At the DFT-HSE06 level, triclinic PrTi6Sb7O24 (P1) (remark: without spin-orbit coupling) shows a complexity factor of the electrons in HSE06 of 1, an electron mass in HSE06, in the lightest direction of 1.56 mₑ, a least vertical distance from the electrons' band to the next, near its edge, in HSE06 of 0.05 eV, an assured complexity factor of the electrons in HSE06 of 1, an assured density-of-states mass of the electrons in HSE06 of 2.47 mₑ and a least vertical distance from the electrons' band to the next, near its edge, in HSE06, up to 5 eV of 0.05 eV.
According to DFT-HSE06, rhombohedral Ba2SrUO6 (R-3) has a complexity factor of the electrons in HSE06 of 0.1, a least vertical distance from the electrons' band to the next, near its edge, in HSE06 of 0.64 eV, an assured complexity factor of the electrons in HSE06 of 0.1, an assured density-of-states mass of the electrons in HSE06 of 12.16 mₑ and a least vertical distance from the electrons' band to the next, near its edge, in HSE06, up to 5 eV of 0.64 eV.
At the DFT-HSE06 level, ScInO3 (R3c) shows a complexity factor of the electrons in HSE06 of 1, an electron mass in HSE06, in the lightest direction of 0.40 mₑ, an electron mass in HSE06, in the heaviest direction of 0.40 mₑ, a least vertical distance from the electrons' band to the next, near its edge, in HSE06 of 2.47 eV, an assured complexity factor of the electrons in HSE06 of 1 and an assured density-of-states mass of the electrons in HSE06 of 0.40 mₑ.
At the DFT-HSE06 level, GaGeO3 (P-31m) shows a complexity factor of the electrons in HSE06 of 1, an electron mass in HSE06, in the lightest direction of 0.25 mₑ, an electron mass in HSE06, in the heaviest direction of 0.34 mₑ, an assured complexity factor of the electrons in HSE06 of 1, an assured density-of-states mass of the electrons in HSE06 of 0.30 mₑ and a least vertical distance from the electrons' band to the next, near its edge, in HSE06, up to 5 eV of 3.16 eV.
According to DFT-HSE06, monoclinic AgPtO2 (P2/m) has a complexity factor of the electrons in HSE06 of 2.8, an electron mass in HSE06, in the lightest direction of 0.39 mₑ, an electron mass in HSE06, in the heaviest direction of 1.76 mₑ, a least vertical distance from the electrons' band to the next, near its edge, in HSE06 of 1.44 eV, an assured complexity factor of the electrons in HSE06 of 1.5 and an assured density-of-states mass of the electrons in HSE06 of 0.92 mₑ.
At the DFT-HSE06 level, tetragonal Ag2HgSiO4 (I-4) shows a complexity factor of the electrons in HSE06 of 1, an electron mass in HSE06, in the lightest direction of 0.32 mₑ, an electron mass in HSE06, in the heaviest direction of 0.37 mₑ, an assured complexity factor of the electrons in HSE06 of 1 and an assured density-of-states mass of the electrons in HSE06 of 0.33 mₑ.
At the DFT-HSE06 level, cubic PbZrO3 (Pm-3m) shows a complexity factor of the electrons in HSE06 of 3.1, an electron mass in HSE06, in the lightest direction of 0.32 mₑ, an electron mass in HSE06, in the heaviest direction of 0.32 mₑ, a least vertical distance from the electrons' band to the next, near its edge, in HSE06 of 1.93 eV, an assured complexity factor of the electrons in HSE06 of 3.1 and an assured density-of-states mass of the electrons in HSE06 of 0.68 mₑ.
According to DFT-HSE06, monoclinic MgSn(AsO4)2 (C2/m) has a complexity factor of the electrons in HSE06 of 1, an electron mass in HSE06, in the lightest direction of 0.32 mₑ, an electron mass in HSE06, in the heaviest direction of 0.48 mₑ, a least vertical distance from the electrons' band to the next, near its edge, in HSE06 of 2.92 eV, an assured complexity factor of the electrons in HSE06 of 1 and an assured density-of-states mass of the electrons in HSE06 of 0.40 mₑ.
At the DFT-HSE06 level, Rh2O3(II)-type In2O3 shows a complexity factor of the electrons in HSE06 of 1, an electron mass in HSE06, in the lightest direction of 0.20 mₑ, an electron mass in HSE06, in the heaviest direction of 0.21 mₑ, an assured complexity factor of the electrons in HSE06 of 1, an assured density-of-states mass of the electrons in HSE06 of 0.20 mₑ and a least vertical distance from the electrons' band to the next, near its edge, in HSE06, up to 5 eV of 3.80 eV.
At the DFT-HSE06 level, PbAlO(BO3) (Pnma) shows a complexity factor of the electrons in HSE06 of 5, an electron mass in HSE06, in the lightest direction of 0.62 mₑ, an electron mass in HSE06, in the heaviest direction of 2.10 mₑ, a least vertical distance from the electrons' band to the next, near its edge, in HSE06 of 0.33 eV, an assured complexity factor of the electrons in HSE06 of 5 and an assured density-of-states mass of the electrons in HSE06 of 3.22 mₑ.
At the DFT-HSE06 level, SrLa2O4 (Fd-3m) shows a complexity factor of the electrons in HSE06 of 1, an electron mass in HSE06, in the lightest direction of 0.49 mₑ, an electron mass in HSE06, in the heaviest direction of 0.49 mₑ, a least vertical distance from the electrons' band to the next, near its edge, in HSE06 of 0.12 eV, an assured complexity factor of the electrons in HSE06 of 1 and an assured density-of-states mass of the electrons in HSE06 of 0.48 mₑ.
According to DFT-HSE06, pyrochlore Y2Ge2O7 (Fd-3m) has a complexity factor of the electrons in HSE06 of 1, an electron mass in HSE06, in the lightest direction of 0.35 mₑ, an electron mass in HSE06, in the heaviest direction of 0.35 mₑ, a least vertical distance from the electrons' band to the next, near its edge, in HSE06 of 1.52 eV, an assured complexity factor of the electrons in HSE06 of 1 and an assured density-of-states mass of the electrons in HSE06 of 0.34 mₑ.
According to DFT-HSE06, trigonal Th2AsON (P3m1) has a complexity factor of the electrons in HSE06 of 0.9, an electron mass in HSE06, in the lightest direction of 0.75 mₑ, an electron mass in HSE06, in the heaviest direction of 0.81 mₑ, a least vertical distance from the electrons' band to the next, near its edge, in HSE06 of 1.62 eV, an assured complexity factor of the electrons in HSE06 of 0.9 and an assured density-of-states mass of the electrons in HSE06 of 0.73 mₑ.
At the DFT-HSE06 level, orthorhombic Ho3GaO6 (Cmc2_1) (remark: without spin-orbit coupling) shows a complexity factor of the electrons in HSE06 of 1, an electron mass in HSE06, in the lightest direction of 0.42 mₑ, an electron mass in HSE06, in the heaviest direction of 0.45 mₑ, a least vertical distance from the electrons' band to the next, near its edge, in HSE06 of 1.1 eV, an assured complexity factor of the electrons in HSE06 of 1 and an assured density-of-states mass of the electrons in HSE06 of 0.43 mₑ.
At the DFT-HSE06 level, AgNO3 (R3m) shows a complexity factor of the electrons in HSE06 of 1.5, an electron mass in HSE06, in the lightest direction of 0.69 mₑ, an electron mass in HSE06, in the heaviest direction of 4.78 mₑ, a least vertical distance from the electrons' band to the next, near its edge, in HSE06 of 2.85 eV, an assured complexity factor of the electrons in HSE06 of 1.5 and an assured density-of-states mass of the electrons in HSE06 of 1.27 mₑ.
At the DFT-HSE06 level, trigonal Bi2Mg4O9 (P-3c1) shows a complexity factor of the electrons in HSE06 of 1, an electron mass in HSE06, in the lightest direction of 0.36 mₑ, an electron mass in HSE06, in the heaviest direction of 0.37 mₑ, a least vertical distance from the electrons' band to the next, near its edge, in HSE06 of 0.72 eV, an assured complexity factor of the electrons in HSE06 of 1 and an assured density-of-states mass of the electrons in HSE06 of 0.35 mₑ.